First-principles data

Within r2SCAN, Ge4Pd2Sc3 in C2/m, No. 12 is found to have a minimum Pd–Ge interatomic distance of 2.46 angstrom and a minimum Sc–Ge interatomic distance of 2.76 angstrom.

Ru2Ta in Cmmm, No. 65 was studied in r2SCAN, where its density of states at the Fermi energy including spin-orbit interaction equals 0.95 per eV per atom and its E_coh with spin-orbit coupling equals 6.84 eV atom⁻¹.

In2Nb13 in P-1, No. 2 was studied in r2SCAN (remark: metallic, and in good metals electrons carry most of the heat), where its Pugh's ratio B/G equals 3.88, its longitudinal sound velocity equals 5.00 km/s, its transverse elastic wave velocity v_t equals 2.19 km/s, its mean acoustic wave velocity equals 2.47 km/s, its θ_D equals 279 K and its κ_min equals 0.75 W/(m K).

Cl6PuRb2Tl in P21/c, No. 14 was studied in r2SCAN+rVV10, where its minimum Pu–Cl interatomic distance equals 2.70 angstrom, its minimum Tl–Cl interatomic distance equals 3.10 angstrom and its minimum Rb–Cl interatomic distance equals 3.23 angstrom.

Within r2SCAN, CsGaO4Ti in Cm, No. 8 is found to have an average QTAIM atomic volume of Cs of 37.4 Å³, an average QTAIM atomic volume of Ga of 9.0 Å³, an average QTAIM atomic volume of Ti of 8.4 Å³ and an average QTAIM atomic volume of O of 18.6 Å³.

Bi2PtRh in P-3m1, No. 164 was studied in r2SCAN, where its product of resistivity and electron mean free path along the least favourable axis equals 12.3 ×10⁻¹⁶ Ω m².

CaMn6Ge6 in P6/mmm was studied in r2SCAN, where its ε_1 at 633 nm equals 4.4 and its imaginary relative permittivity (2nk) at 633 nm equals 24.

Within r2SCAN with spin–orbit coupling, H2K4S in I41/amd, No. 141 is found to have a spin-orbit-induced spin splitting in the valence band of 0.00 meV, a valence-band linear Rashba/Dresselhaus spin-splitting coefficient of 0.00 eV Å, a magnitude of the conduction-band spin splitting of 0.00 meV and a conduction-band spin-splitting coefficient α of 0.00 eV Å.

Within r2SCAN, La9MgIn2 in P4/mmm is found to have a modulus of rigidity (G) of 21.0 GPa, a Young's modulus of elasticity of 52.1 GPa, a Poisson ratio of 0.24, a crystallographic density D_x of 6.28 g/cm3, a bulk modulus of 33.7 GPa and a universal anisotropic index of 0.15.

Within r2SCAN+U, NiMn2O4 in P1 is found to have a mean Bader charge on nickel atoms of 1.32 e, a mean Bader charge on manganese atoms of 1.78 e and a mean Bader charge on oxygen atoms of -1.22 e.

IrRh2V in Ama2, No. 40 was studied in r2SCAN, where its ε″ (interband, 0.5 eV) equals 60, its ε″ (interband, 0.75 eV) equals 47, its ε″ (interband, 1 eV) equals 39, its ε″ (interband, 1.25 eV) equals 45, its ε″ (interband, 1.5 eV) equals 58 and its ε″ (interband, 2 eV) equals 64.

Within r2SCAN+rVV10, C7H13NO2S2 in P21, No. 4 is found to have an energy spacing of the two uppermost valence bands of 0.11 eV.

Within r2SCAN, Ti3Pd4As4 in Pm is found to have a plasma energy of 0.93 eV, an rms band velocity at the Fermi level of 1.71 ×10⁵ m/s, a ρ_0λ product of 108 ×10⁻¹⁶ Ω m², a plasma frequency along the direction where it is lowest of 0.72 eV, a largest intraband plasma frequency of 1.08 eV and a ρλ product along the best axis of 88.7 ×10⁻¹⁶ Ω m².

Fe4Ni5Pt4 in I4/m, No. 87 was studied in r2SCAN, where its Fe-3d N(E_F) per eV per Fe atom equals 0.43, its Ni-3d N(E_F) per eV per Ni atom equals 0.45 and its Pt-5d N(E_F) per eV per Pt atom equals 0.26.

C17H13ClN4O in P-1, No. 2 was studied in r2SCAN+rVV10, where its average QTAIM atomic volume of C equals 10.1 Å³, its average QTAIM atomic volume of H equals 5.5 Å³, its average QTAIM atomic volume of O equals 18.6 Å³, its average QTAIM atomic volume of N equals 15.7 Å³ and its average QTAIM atomic volume of Cl equals 29.8 Å³.

CrGeHf in I4/mmm, No. 139 was studied in r2SCAN, where its plasma energy equals 3.27 eV, its rms band velocity at the Fermi level equals 4.20 ×10⁵ m/s, its ρ_0λ product equals 20.7 ×10⁻¹⁶ Ω m², its plasma frequency along the direction where it is lowest equals 2.55 eV, its largest intraband plasma frequency equals 3.58 eV and its ρλ product along the best axis equals 17.0 ×10⁻¹⁶ Ω m².